With rev-vdW-DF2 with HSE06 band edges, we obtain for Ba on the Ga site (Ba(Ga)) in zinc blende gallium(III) phosphide [F-43m] (each chemical potential set to the energy per atom of the pure element) (remark: not converged with the cell's size; not checked against measurements) a formation energy with Fermi level in mid gap of 1.94 eV and a most stable charge with Fermi level in mid gap of -1 e.